Relaxed structures from a DFT study of an O vacancy near the interface of amorphous La2O3 on amorphous SiO2

They can include metastable forms and reference structures, such as a clean host or a free molecule. Learned potentials proposed many of the starting structures, and made any amorphous part.

A periodic cell (La36O123Si35), relaxed in r2SCAN:
194
Lattice="11 0 0 0 11 0 0 0 26.0342" pbc="T T T"
Si 1.337 3.944 0.041
La 4.925 10.451 0.083
O 5.699 8.118 0.198
O 0.979 8.296 0.293
La 1.359 0.911 0.481
O 7.444 10.814 0.6
La 8.734 2.953 0.726
O 9.995 0.462 0.788
O 2.709 3.419 0.81
La 10.339 6.633 0.754
O 0.099 3.327 0.89
O 3.018 10.476 1.096
La 2.8 7.057 1.363
O 6.102 3.253 1.527
La 7.279 8.864 2.432
O 5.4 10.507 2.432
O 0.839 6.212 2.475
O 9.617 8.544 2.546
O 8.616 2.113 2.822
La 6.297 5.225 2.91
O 4.02 5.716 2.905
O 1.336 0.99 2.956
La 10.049 0.004 3.268
La 2.67 3.754 3.309
La 6.386 1.455 3.417
O 2.714 8.296 3.385
La 3.136 10.605 3.487
O 4.133 2.236 4.048
O 6.351 7.445 4.06
La 0.163 7.568 4.18
O 7.908 10.253 4.349
La 9.598 3.837 4.354
O 7.002 3.972 4.626
O 0.965 3.611 4.884
O 0.357 9.849 4.893
La 3.971 7.135 4.972
O 10.06 1.607 5.059
O 3.568 4.884 5.583
O 10.028 5.748 5.664
O 6.252 1.317 5.769
La 1.183 1.444 5.82
O 2.992 10.693 5.979
O 1.784 7.323 6.066
La 7.372 8.533 6.061
La 5.29 3.402 6.179
La 8.415 0.963 6.5
La 1.417 5.092 6.764
O 5.216 8.169 6.861
La 1.292 9.386 7.059
O 8.716 3.089 7.559
O 10.576 0.124 7.705
O 1.474 2.757 7.741
O 7.346 10.269 7.678
La 4.836 10.553 7.681
La 8.786 5.602 7.777
O 8.868 7.917 7.761
O 6.247 4.938 8.077
O 4.99 2.007 8.3
O 10.9 5.227 8.615
O 2.762 9.939 8.662
O 2.888 5.396 8.846
La 4.825 6.782 9.032
La 10.54 2.809 9.204
La 9.295 9.785 9.166
La 6.99 2.964 9.265
La 3.145 2.944 9.396
O 5.151 9.131 9.8
O 8.847 1.343 10.033
O 8.574 4.51 10.136
La 1.161 6.082 10.447
O 0.11 8.536 10.508
O 1.129 3.67 10.749
O 2.624 1.227 10.941
La 2.851 9.818 10.882
O 6.139 6.572 11.103
O 3.19 7.279 11.12
O 8.495 9.814 11.423
O 4.156 3.824 11.534
O 6.512 2.426 11.582
La 6.361 8.854 11.673
La 8.033 5.349 12.128
La 8.497 1.136 12.233
Si 5.373 3.194 12.425
O 4.842 10.558 12.418
La 1.98 2.594 12.598
O 10.649 6.25 12.651
La 10.282 8.747 12.656
La 4.243 6.112 12.782
O 10.994 1.442 13.003
O 1.56 9.694 13.072
O 8.841 3.364 13.245
O 5.994 4.46 13.209
O 1.95 5.074 13.198
O 4.601 2.1 13.402
O 8.181 7.603 13.358
Si 4.74 0.491 13.705
Si 0.572 5.628 13.833
O 5.674 7.721 13.888
O 9.492 10.681 14.032
Si 10.592 0.778 14.441
O 3.342 0.209 14.486
Si 2.058 10.202 14.507
O 6.11 0.339 14.603
Si 7.127 7.751 14.591
Si 9.464 3.49 14.719
O 10.772 4.48 14.676
O 0.949 6.842 14.911
O 0.877 0.102 15.208
O 9.954 2.042 15.297
O 3.529 6.357 15.415
O 2.522 8.9 15.375
O 7.354 9.145 15.404
O 8.301 4.106 15.69
O 7.42 6.589 15.692
Si 2.232 7.365 15.744
Si 6.719 10.533 15.886
O 5.659 4.757 16.187
Si 7.256 5.142 16.365
Si 4.251 5.424 16.594
O 7.836 0.42 16.655
O 5.482 10.275 16.901
O 3.129 4.314 16.963
O 2.093 7.325 17.361
O 0.994 2.894 17.736
O 4.5 6.426 17.843
Si 8.304 1.171 18.001
O 7.62 5.181 17.96
O 9.913 1.344 18.11
O 7.588 2.615 18.15
Si 2.399 3.548 18.188
Si 3.349 7.439 18.398
Si 5.199 9.898 18.439
O 3.923 8.926 18.503
O 3.429 2.395 18.648
Si 10.772 2.559 18.753
O 9.783 3.842 18.904
Si 8.161 3.956 18.873
O 6.527 9.174 19.071
O 4.845 0.24 19.273
O 7.856 0.373 19.321
O 1.976 4.554 19.398
Si 3.78 1.32 19.801
O 2.891 6.952 19.842
Si 7.62 9.947 19.996
O 0.378 2.181 20.217
O 9.067 9.242 20.212
O 2.44 0.546 20.274
O 7.638 4.061 20.399
Si 2.531 5.549 20.544
O 4.418 2.175 21.026
Si 1.116 1.023 21.092
O 3.873 4.837 21.087
O 0.328 8.213 21.18
O 0.059 10.816 21.197
Si 10.264 9.422 21.313
O 6.888 10.19 21.407
O 1.511 5.956 21.747
Si 4.419 3.549 21.877
Si 7.48 3.807 21.981
Si 1.343 7.516 22.237
O 2.854 8.145 22.208
O 5.906 3.874 22.379
O 1.656 1.577 22.515
O 8.021 2.338 22.451
O 9.544 9.385 22.749
O 8.218 4.966 22.815
Si 6.319 10.113 22.881
O 4.767 9.708 23.013
O 3.513 3.363 23.208
Si 3.874 8.412 23.414
O 6.368 0.564 23.596
O 0.831 7.834 23.739
O 7.17 9.045 23.748
Si 2.461 2.217 23.775
O 4.87 7.207 23.785
Si 7.574 1.643 23.86
Si 8.747 8.701 23.947
O 8.972 7.122 24.049
Si 8.288 5.654 24.28
O 8.804 0.816 24.538
O 1.346 3.009 24.671
O 0.968 10.43 24.702
O 3.374 1.364 24.802
O 3.058 8.762 24.783
O 7.033 2.721 24.899
O 6.796 5.906 24.886
Si 1.362 8.921 24.902
Si 5.504 6.831 25.264
O 9.182 4.921 25.364
O 9.209 9.297 25.38
La 4.892 3.521 25.695
O 1.327 5.518 25.86
Si 8.864 10.829 25.877
O 4.516 5.795 26.008

A periodic cell (La36O123Si35, charge +1, net moment 1 μB), relaxed in r2SCAN:
194
Lattice="11 0 0 0 11 0 0 0 26.0342" pbc="T T T"
Si 1.366 3.967 0.035
O 4.605 5.815 0.09
La 4.926 10.509 0.05
O 5.733 8.152 0.253
O 1.021 8.352 0.29
La 1.371 0.939 0.479
O 7.463 10.834 0.585
La 8.802 2.916 0.721
La 10.37 6.751 0.722
O 10.005 0.455 0.811
O 2.736 3.439 0.808
O 0.136 3.319 0.878
O 3.047 10.541 1.096
La 2.814 7.098 1.395
O 6.113 3.313 1.458
O 9.501 8.366 2.446
O 5.418 10.643 2.419
O 0.838 6.309 2.474
La 7.2 9.011 2.496
La 6.228 5.386 2.679
O 8.627 2.201 2.844
O 3.98 5.664 2.941
O 1.306 0.985 2.975
La 6.331 1.66 3.329
La 2.559 3.751 3.34
O 2.953 8.354 3.337
La 10.074 10.994 3.286
La 3.174 10.657 3.495
O 6.312 7.478 3.993
O 4.035 2.204 4.079
La 10.964 7.468 4.216
O 6.793 4.173 4.426
O 7.959 10.145 4.451
La 9.362 3.737 4.638
O 0.306 9.733 4.819
O 0.816 3.645 4.92
La 3.947 7.101 4.976
O 10.056 1.498 5.077
O 6.536 1.62 5.612
O 3.465 4.834 5.584
O 9.783 5.827 5.669
La 1.189 1.44 5.84
O 1.706 7.26 5.956
O 2.938 10.675 6.041
La 5.275 3.477 6.146
La 7.377 8.422 6.091
La 8.437 0.833 6.538
La 1.395 5.081 6.785
O 5.21 8.079 6.88
La 1.249 9.306 7.015
O 8.812 3.144 7.385
O 7.236 10.189 7.618
O 10.655 0.087 7.706
O 1.476 2.754 7.736
O 8.924 7.943 7.835
La 4.785 10.397 7.782
La 8.759 5.633 7.89
O 6.247 4.891 8.068
O 5 1.945 8.22
O 10.895 5.242 8.648
O 2.768 9.496 8.656
O 2.88 5.372 8.837
La 4.783 6.777 9.078
La 10.547 2.806 9.178
La 7 2.886 9.176
La 9.356 9.767 9.223
La 3.177 2.918 9.355
O 5.174 9.109 9.827
O 8.834 1.294 9.929
O 8.57 4.413 10.118
La 1.18 6.035 10.48
O 0.12 8.592 10.565
O 1.141 3.629 10.717
O 2.606 1.155 10.83
La 2.762 9.733 10.897
O 6.153 6.553 11.113
O 3.2 7.223 11.16
O 8.486 9.811 11.439
O 6.498 2.376 11.495
O 4.142 3.783 11.499
La 6.351 8.834 11.721
La 8.023 5.316 12.115
La 8.515 1.139 12.187
Si 5.371 3.139 12.365
O 4.761 10.472 12.445
La 1.998 2.532 12.546
O 10.653 6.228 12.631
La 10.262 8.732 12.712
La 4.251 6.056 12.826
O 10.999 1.439 12.999
O 1.534 9.688 13.085
O 8.822 3.342 13.246
O 6 4.394 13.16
O 1.932 5.016 13.191
O 4.601 2.045 13.337
O 8.178 7.564 13.37
Si 4.705 0.445 13.705
Si 0.563 5.603 13.826
O 5.679 7.665 13.915
O 9.457 10.708 14.006
Si 10.574 0.782 14.438
O 3.295 0.233 14.492
Si 2.032 10.198 14.521
O 6.072 0.297 14.599
Si 7.134 7.721 14.615
Si 9.441 3.485 14.725
O 10.73 4.495 14.682
O 0.953 6.836 14.881
O 0.833 0.073 15.217
O 9.952 2.045 15.297
O 3.517 6.346 15.414
O 2.519 8.896 15.372
O 7.362 9.136 15.391
O 8.271 4.082 15.696
O 7.443 6.58 15.728
Si 2.223 7.359 15.738
Si 6.712 10.517 15.885
O 5.651 4.768 16.183
Si 7.25 5.13 16.387
O 7.82 0.436 16.63
Si 4.244 5.428 16.605
O 5.497 10.238 16.918
O 3.127 4.319 16.981
O 2.081 7.325 17.353
O 0.993 2.9 17.737
O 4.492 6.44 17.844
Si 8.302 1.162 17.988
O 7.605 5.159 17.981
O 9.91 1.346 18.085
O 7.577 2.596 18.191
Si 2.402 3.536 18.198
Si 3.332 7.445 18.398
O 3.908 8.93 18.52
Si 5.204 9.879 18.459
O 3.432 2.374 18.633
Si 10.769 2.551 18.746
O 9.778 3.831 18.916
Si 8.156 3.942 18.898
O 6.517 9.14 19.107
O 4.867 0.233 19.282
O 7.878 0.324 19.289
O 1.993 4.52 19.431
Si 3.799 1.317 19.796
O 2.861 6.948 19.835
Si 7.641 9.916 19.992
O 0.378 2.16 20.205
O 9.086 9.206 20.212
O 2.465 0.546 20.289
O 7.65 4.074 20.432
Si 2.546 5.543 20.551
O 4.443 2.193 21.008
Si 1.125 1.015 21.083
O 3.916 4.866 21.082
O 0.356 8.194 21.185
O 0.082 10.796 21.186
Si 10.289 9.402 21.301
O 6.946 10.203 21.417
O 1.544 5.944 21.776
Si 4.438 3.563 21.861
Si 7.49 3.804 22.009
Si 1.374 7.508 22.244
O 2.891 8.13 22.216
O 5.915 3.873 22.414
O 1.649 1.581 22.511
O 8.03 2.33 22.461
O 9.577 9.374 22.745
O 8.228 4.944 22.878
Si 6.368 10.091 22.882
O 4.816 9.686 23.004
O 3.511 3.377 23.181
Si 3.902 8.415 23.42
O 6.415 0.528 23.63
O 0.87 7.858 23.747
O 7.205 9.002 23.741
Si 2.463 2.231 23.754
Si 7.6 1.636 23.873
O 4.862 7.198 23.852
Si 8.787 8.687 23.94
O 9.034 7.108 24.072
Si 8.311 5.661 24.322
O 8.852 0.844 24.561
O 1.368 3.035 24.664
O 0.984 10.471 24.695
O 3.392 1.389 24.782
O 3.09 8.822 24.779
O 7.052 2.712 24.913
O 6.836 5.963 24.946
Si 1.397 8.966 24.887
Si 5.531 6.868 25.319
O 9.241 9.299 25.372
O 9.162 4.949 25.459
La 4.89 3.538 25.62
O 1.346 5.543 25.873
Si 8.889 10.825 25.876

A periodic cell (La36O123Si35, charge +2), relaxed in r2SCAN:
194
Lattice="11 0 0 0 11 0 0 0 26.0342" pbc="T T T"
Si 1.418 3.906 0.044
O 4.602 5.822 0.112
O 5.668 8.183 0.145
O 0.895 8.249 0.325
La 1.338 0.893 0.499
O 7.414 10.954 0.544
La 10.428 6.422 0.631
La 8.747 2.814 0.652
O 0.065 3.447 0.821
O 9.957 0.388 0.87
O 2.719 3.312 0.881
O 2.963 10.486 1.095
La 2.819 7.104 1.414
O 6.306 3.387 1.463
O 8.803 7.035 2.274
La 7.154 8.976 2.262
O 5.387 10.693 2.32
O 0.909 6.175 2.479
La 6.41 5.574 2.632
O 8.73 2.384 2.86
O 4.074 5.643 2.934
O 1.369 1.037 3.088
La 6.454 1.606 3.279
O 2.997 8.379 3.319
La 10.09 0.193 3.405
La 2.621 3.762 3.429
La 3.243 10.66 3.466
O 6.164 7.677 3.904
O 7.987 10.141 4.008
O 4.287 2.241 4.144
La 10.806 7.242 4.165
O 6.878 4.611 4.514
O 0.014 9.472 4.695
La 9.149 3.679 4.909
La 3.952 7.063 4.929
O 0.834 3.661 5
O 10.044 1.481 5.279
O 7.163 2.062 5.442
O 3.473 4.782 5.607
O 9.73 5.862 5.794
O 1.625 7.184 5.794
La 7.304 8.512 5.908
La 1.215 1.525 5.97
O 2.859 10.67 5.993
La 5.39 3.545 6.076
La 1.391 5.111 6.828
O 5.185 8.047 6.843
La 1.222 9.232 6.838
La 8.533 0.904 6.893
O 6.86 10.374 7.021
O 8.864 3.284 7.497
O 10.769 0.019 7.671
O 1.426 2.825 7.844
La 4.672 10.363 7.752
O 8.793 8.168 7.894
La 8.755 5.826 7.981
O 5.061 2.042 8.097
O 6.293 4.988 8.107
O 2.677 9.27 8.613
O 10.91 5.417 8.727
O 2.918 5.406 8.85
La 4.799 6.833 9.052
La 6.974 3.039 9.22
La 3.22 2.974 9.344
La 10.533 3.006 9.327
La 9.664 9.731 9.352
O 8.843 1.289 9.816
O 5.192 9.188 9.787
O 8.616 4.471 10.187
La 1.266 6.12 10.536
O 0.221 8.598 10.667
O 2.644 1.175 10.78
O 1.224 3.704 10.759
La 2.788 9.736 10.87
O 6.226 6.601 11.115
O 3.285 7.276 11.191
O 6.551 2.379 11.514
O 4.213 3.793 11.483
O 8.588 9.819 11.451
La 6.404 8.863 11.689
La 8.561 1.147 12.151
La 8.07 5.367 12.197
Si 5.423 3.15 12.377
O 4.807 10.491 12.423
La 2.068 2.54 12.546
O 10.691 6.252 12.658
La 10.31 8.744 12.844
La 4.305 6.083 12.855
O 0.049 1.46 12.981
O 1.605 9.688 13.086
O 8.876 3.336 13.235
O 6.044 4.409 13.172
O 1.98 5.04 13.211
O 4.637 2.057 13.335
O 8.215 7.61 13.396
Si 4.756 0.452 13.694
Si 0.607 5.616 13.847
O 5.71 7.717 13.893
O 9.489 10.75 14.003
Si 10.622 0.813 14.429
O 3.354 0.235 14.492
Si 2.09 10.204 14.527
O 6.133 0.308 14.574
Si 7.148 7.754 14.627
Si 9.478 3.493 14.724
O 10.762 4.51 14.69
O 0.984 6.859 14.895
O 0.878 0.086 15.193
O 10.004 2.063 15.302
O 3.549 6.358 15.433
O 2.546 8.909 15.402
O 7.385 9.147 15.427
O 8.288 4.094 15.666
O 7.435 6.577 15.703
Si 2.254 7.369 15.765
Si 6.717 10.532 15.892
O 5.663 4.757 16.187
Si 7.261 5.129 16.375
Si 4.255 5.411 16.621
O 7.812 0.424 16.68
O 5.448 10.263 16.863
O 3.127 4.303 16.972
O 2.1 7.309 17.377
O 1.004 2.862 17.752
O 4.501 6.404 17.875
Si 8.294 1.164 18.03
O 7.641 5.171 17.961
O 9.905 1.325 18.122
O 7.589 2.613 18.174
Si 2.396 3.541 18.203
Si 3.35 7.422 18.426
Si 5.188 9.889 18.409
O 3.921 8.911 18.512
O 3.438 2.409 18.684
Si 10.777 2.532 18.764
O 9.799 3.825 18.914
Si 8.18 3.951 18.881
O 6.538 9.171 19.001
O 4.848 0.232 19.248
O 7.847 0.373 19.359
O 1.956 4.558 19.4
Si 3.788 1.302 19.804
O 2.897 6.94 19.876
Si 7.594 9.924 19.978
O 0.377 2.147 20.233
O 9.038 9.231 20.237
O 2.449 0.521 20.274
O 7.665 4.076 20.41
Si 2.514 5.532 20.56
Si 1.123 0.986 21.091
O 4.432 2.131 21.051
O 3.833 4.789 21.122
O 0.269 8.168 21.201
O 0.066 10.779 21.227
Si 10.238 9.404 21.327
O 6.8 10.096 21.372
O 1.507 5.946 21.777
Si 4.426 3.514 21.887
Si 7.481 3.793 21.977
O 2.782 8.198 22.225
Si 1.299 7.5 22.253
O 8.007 2.314 22.442
O 5.91 3.88 22.371
O 1.675 1.53 22.524
O 9.531 9.362 22.783
O 8.227 4.928 22.852
Si 6.321 9.997 22.87
O 4.756 9.675 23.113
O 3.566 3.296 23.255
Si 3.79 8.411 23.443
O 6.479 0.423 23.616
O 7.15 8.858 23.671
Si 7.577 1.608 23.842
Si 2.492 2.152 23.775
O 4.712 7.149 23.819
O 0.788 7.808 23.768
Si 8.735 8.633 23.952
O 9.027 7.061 24.143
Si 8.226 5.638 24.295
O 8.875 0.92 24.59
O 1.396 2.933 24.706
O 3.382 1.27 24.806
O 6.738 5.962 24.839
O 2.984 8.784 24.818
O 0.869 10.408 24.777
O 6.951 2.654 24.871
Si 1.289 8.898 24.937
Si 5.453 6.868 25.255
O 9.104 9.301 25.388
O 8.977 4.862 25.47
La 4.905 3.559 25.719
O 1.518 5.468 25.811
Si 8.851 10.846 25.861
La 4.828 10.535 26.001

A periodic cell (La36O123Si35, charge +1, net moment 1 μB), relaxed in r2SCAN:
194
Lattice="11 0 0 0 11 0 0 0 26.0342" pbc="T T T"
Si 1.286 3.918 0.081
O 5.541 8.165 0.1
O 0.834 8.145 0.4
La 1.135 0.858 0.51
O 7.104 0.173 0.644
La 8.641 3.146 0.686
O 0.011 3.223 0.806
O 2.647 3.446 0.906
O 9.645 0.594 1.013
La 10.213 6.461 1.078
O 2.799 10.412 1.106
La 2.728 6.896 1.396
O 6.252 3.317 1.589
La 7.082 8.893 2.196
O 8.836 4.648 2.433
O 5.19 10.336 2.366
O 0.873 5.972 2.654
O 9.527 8.251 2.801
O 1.158 0.741 2.923
O 4.169 5.613 2.871
La 6.202 1.356 3.084
La 6.604 5.376 3.084
La 10.066 10.633 3.339
La 2.807 3.715 3.418
O 2.618 8.161 3.424
La 3.027 10.507 3.459
O 4.091 1.815 3.78
O 6.225 7.665 3.855
O 7.743 10.456 4.179
La 0.34 7.438 4.344
La 9.619 3.964 4.569
O 9.962 1.555 4.762
O 7.166 2.612 4.782
O 1.061 3.494 4.932
La 4.053 7.12 4.937
O 0.332 9.731 5.037
O 7.438 5.466 5.359
O 3.769 4.824 5.565
La 1.083 1.282 5.818
O 10.404 5.72 5.801
La 7.464 8.415 5.838
La 8.309 1.089 6.248
O 1.958 7.274 6.165
O 2.894 10.622 6.233
La 5.812 3.925 6.26
O 5.359 8.133 6.75
La 1.589 4.987 6.798
La 1.317 9.206 7.264
O 7.315 10.31 7.322
O 8.752 3.169 7.434
O 10.523 0.367 7.606
O 9.038 8.018 7.631
O 1.597 2.645 7.696
La 8.892 5.69 7.771
La 4.899 10.282 7.763
O 5.368 2.058 7.954
O 6.348 5.041 8.252
O 0.029 5.158 8.622
O 3.039 9.075 8.691
O 3.029 5.223 8.867
La 10.634 2.701 9.045
La 9.202 9.926 9.038
La 4.848 6.833 9.115
La 3.355 2.799 9.203
La 7.12 2.979 9.316
O 5.572 9.088 9.703
O 8.893 1.336 9.964
O 8.658 4.539 10.163
O 0.276 8.943 10.399
La 1.334 5.804 10.462
O 2.741 1.035 10.649
O 1.276 3.477 10.609
La 2.689 9.652 10.897
O 6.172 6.558 11.206
O 3.279 7.189 11.161
O 8.541 9.814 11.341
O 4.234 3.668 11.434
O 6.556 2.239 11.552
La 6.423 8.852 11.756
La 8.609 1.121 12.204
La 8.104 5.355 12.155
La 2.115 2.432 12.43
Si 5.428 3.056 12.367
O 4.734 10.41 12.429
O 10.724 6.242 12.577
La 10.329 8.769 12.55
La 4.355 6.028 12.833
O 0.13 1.392 13.008
O 6.05 4.324 13.142
O 1.955 4.941 13.09
O 1.579 9.63 13.112
O 8.882 3.316 13.221
O 4.624 1.98 13.343
O 8.243 7.653 13.345
Si 4.732 0.373 13.699
Si 0.618 5.569 13.767
O 5.747 7.653 13.948
O 9.557 10.656 13.965
Si 10.665 0.732 14.434
O 3.344 0.162 14.521
O 6.121 0.204 14.558
O 10.764 4.484 14.635
Si 7.215 7.727 14.615
Si 2.08 10.13 14.556
Si 9.501 3.445 14.701
O 1.04 6.762 14.844
O 0.887 0.012 15.251
O 10.013 2 15.264
O 3.579 6.286 15.416
O 2.562 8.829 15.404
O 7.419 9.1 15.472
O 7.563 6.512 15.631
O 8.327 4.013 15.685
Si 2.274 7.283 15.743
Si 6.731 10.486 15.9
O 5.716 4.748 16.173
Si 7.322 5.097 16.348
O 7.803 0.449 16.646
Si 4.298 5.373 16.615
O 5.484 10.23 16.9
O 3.182 4.256 16.983
O 2.111 7.217 17.357
O 1.008 2.843 17.735
O 7.682 5.188 17.935
O 4.529 6.381 17.862
Si 8.277 1.178 18.008
O 9.89 1.324 18.12
O 7.592 2.635 18.187
Si 2.386 3.543 18.204
Si 3.357 7.378 18.408
Si 5.151 9.87 18.434
O 3.886 8.885 18.471
O 3.398 2.42 18.755
Si 10.779 2.527 18.751
O 9.821 3.832 18.888
Si 8.206 3.976 18.874
O 6.462 9.168 19.123
O 4.774 0.22 19.242
O 7.797 0.375 19.312
O 1.904 4.601 19.348
Si 3.75 1.294 19.852
O 2.933 6.92 19.876
Si 7.493 10.003 20.062
O 0.371 2.156 20.226
O 2.415 0.516 20.34
O 7.716 4.153 20.403
O 8.909 9.309 20.42
Si 2.448 5.537 20.551
Si 1.087 1.015 21.137
O 4.433 2.104 21.089
O 3.686 4.716 21.166
O 0.117 8.222 21.304
O 0.007 10.834 21.304
O 6.661 10.339 21.404
Si 10.134 9.49 21.479
O 1.415 5.993 21.725
Si 4.406 3.498 21.912
Si 7.473 3.928 21.973
O 2.662 8.264 22.206
O 5.885 3.982 22.28
Si 1.199 7.52 22.278
O 7.986 2.457 22.486
O 1.639 1.593 22.556
O 8.176 5.096 22.838
O 9.464 9.533 22.95
Si 6.142 10.258 22.894
O 4.583 9.855 23.1
O 3.639 3.236 23.326
Si 3.701 8.508 23.396
O 6.257 0.71 23.609
O 4.741 7.314 23.677
O 7 9.176 23.733
Si 2.454 2.192 23.828
O 0.724 7.732 23.811
Si 7.453 1.799 23.875
Si 8.555 8.855 24.074
O 8.794 7.279 24.188
Si 8.157 5.783 24.304
O 8.666 1.012 24.652
O 1.378 3.065 24.679
O 6.627 5.943 24.837
O 2.891 8.765 24.802
O 3.225 1.257 24.894
O 6.917 2.916 24.88
O 0.696 10.296 24.866
Si 1.186 8.799 25.009
Si 5.338 6.891 25.155
O 9.021 5.026 25.414
O 8.819 9.481 25.561
La 4.839 3.627 25.823
O 4.305 5.848 25.829
Si 8.559 0.045 25.99
O 1.196 5.492 25.968
La 4.622 10.445 26.013

A periodic cell (La36O123Si35, charge +2), relaxed in HSE06:
194
Lattice="11 0 0 0 11 0 0 0 26.0342" pbc="T T T"
Si 1.32 3.908 0.079
O 4.534 5.872 0.142
La 4.833 10.551 0.07
O 5.617 8.233 0.155
O 0.86 8.318 0.267
La 1.319 0.924 0.468
La 10.21 6.629 0.608
O 7.398 10.89 0.596
La 8.717 2.838 0.658
O 0.031 3.255 0.814
O 9.943 0.364 0.9
O 2.661 3.374 0.884
O 2.967 10.57 1.147
O 6.15 3.39 1.439
La 2.627 7.102 1.457
O 8.2 6.868 1.842
La 7.141 8.911 2.31
La 6.244 5.577 2.547
O 0.497 6.565 2.514
O 5.404 10.742 2.462
O 8.656 2.401 2.859
O 3.843 5.66 2.943
O 1.365 1.168 3.071
La 6.317 1.8 3.261
O 2.968 8.387 3.312
La 10.158 0.235 3.41
La 2.582 3.692 3.458
La 3.143 10.656 3.521
O 6.089 7.626 3.939
O 8.699 9.3 3.969
O 4.213 2.289 4.208
La 10.716 7.588 4.327
O 6.761 4.45 4.379
O 0.52 9.845 4.683
La 9.029 3.709 4.906
La 3.904 7.078 4.913
O 0.823 3.673 5.066
O 9.967 1.504 5.286
O 7.148 2.035 5.441
O 3.506 4.818 5.647
O 9.323 6.11 5.705
O 1.519 7.227 5.876
La 7.347 8.249 5.927
La 1.152 1.509 5.962
La 5.389 3.558 6.114
O 3.018 10.745 6.07
O 6.945 10.274 6.768
La 8.511 0.904 6.923
La 1.491 5.097 6.859
O 5.155 7.975 6.878
La 1.387 9.329 6.895
O 8.859 3.305 7.488
O 10.744 10.949 7.634
La 4.812 10.319 7.706
O 1.444 2.782 7.847
La 8.78 5.82 8.03
O 5.154 2.047 8.131
O 6.343 5.002 8.106
O 8.692 8.117 8.059
O 10.96 5.392 8.699
O 2.783 9.399 8.658
O 2.966 5.363 8.854
La 4.854 6.802 9.064
La 3.235 2.899 9.346
La 10.555 3.03 9.309
La 7.007 3.063 9.251
La 9.7 9.678 9.35
O 8.868 1.312 9.787
O 5.284 9.159 9.783
O 8.662 4.475 10.215
La 1.316 6.087 10.537
O 0.237 8.541 10.641
O 1.259 3.674 10.741
O 2.697 1.162 10.813
La 2.898 9.741 10.889
O 6.261 6.577 11.136
O 3.32 7.247 11.172
O 8.633 9.824 11.436
O 6.596 2.351 11.523
O 4.26 3.759 11.454
La 6.474 8.842 11.677
La 8.626 1.152 12.12
La 8.099 5.357 12.217
Si 5.457 3.123 12.365
O 4.881 10.467 12.428
La 2.103 2.541 12.542
O 10.726 6.241 12.644
La 4.359 6.07 12.834
La 10.348 8.731 12.812
O 0.09 1.482 12.978
O 1.621 9.679 13.062
O 8.891 3.327 13.24
O 6.067 4.389 13.153
O 2.009 5.032 13.187
O 4.664 2.037 13.321
O 8.26 7.609 13.4
Si 4.79 0.436 13.689
Si 0.637 5.602 13.83
O 5.759 7.691 13.873
O 9.54 10.75 13.956
Si 10.657 0.813 14.41
O 3.374 0.213 14.455
Si 2.108 10.19 14.501
O 6.137 0.308 14.601
Si 7.185 7.751 14.623
Si 9.505 3.484 14.721
O 10.792 4.495 14.667
O 1.012 6.837 14.879
O 0.907 0.078 15.173
O 10.03 2.052 15.289
O 3.575 6.345 15.421
O 2.563 8.891 15.368
O 7.394 9.148 15.421
O 8.326 4.103 15.669
O 7.471 6.577 15.701
Si 2.279 7.356 15.744
Si 6.737 10.531 15.904
O 5.694 4.768 16.188
Si 7.294 5.132 16.378
Si 4.279 5.408 16.617
O 7.842 0.431 16.667
O 5.491 10.265 16.897
O 3.16 4.294 16.971
O 2.116 7.307 17.351
O 1.001 2.885 17.743
O 4.51 6.407 17.864
Si 8.308 1.17 18.021
O 7.659 5.171 17.965
O 9.915 1.337 18.126
O 7.605 2.618 18.175
Si 2.403 3.541 18.191
Si 3.358 7.425 18.405
Si 5.192 9.888 18.432
O 3.924 8.912 18.489
O 3.414 2.38 18.662
Si 10.784 2.547 18.763
O 9.808 3.835 18.919
Si 8.192 3.953 18.889
O 6.519 9.165 19.058
O 4.825 0.224 19.266
O 7.843 0.368 19.329
O 1.977 4.558 19.388
Si 3.764 1.299 19.803
O 2.893 6.95 19.85
Si 7.596 9.941 19.991
O 0.381 2.161 20.228
O 9.04 9.248 20.233
O 2.432 0.526 20.3
O 7.682 4.066 20.42
Si 2.514 5.548 20.542
O 4.404 2.155 21.028
Si 1.107 1.007 21.106
O 3.831 4.818 21.115
O 0.286 8.207 21.172
O 0.043 10.809 21.248
Si 10.237 9.421 21.323
O 6.838 10.167 21.393
O 1.499 5.971 21.748
Si 4.411 3.53 21.863
Si 7.471 3.805 21.985
Si 1.31 7.528 22.221
O 2.798 8.202 22.206
O 5.896 3.874 22.347
O 1.65 1.57 22.533
O 8.001 2.342 22.493
O 9.524 9.342 22.771
O 8.171 4.964 22.86
Si 6.31 10.039 22.871
O 4.75 9.698 23.064
O 3.552 3.323 23.231
Si 3.788 8.448 23.433
O 6.449 0.453 23.641
O 0.794 7.847 23.729
O 7.134 8.901 23.673
Si 2.463 2.207 23.775
O 4.691 7.185 23.845
Si 7.539 1.636 23.883
Si 8.708 8.651 23.942
O 8.965 7.077 24.158
Si 8.172 5.645 24.315
O 8.821 0.948 24.659
O 1.384 3.034 24.68
O 0.865 10.463 24.735
O 3.346 1.349 24.831
O 2.97 8.855 24.786
O 6.899 2.675 24.904
O 6.683 5.966 24.871
Si 1.28 8.953 24.888
Si 5.41 6.905 25.29
O 9.106 9.312 25.375
O 8.971 4.865 25.453
La 4.817 3.601 25.666
Si 8.826 10.838 25.9
O 1.283 5.486 25.99
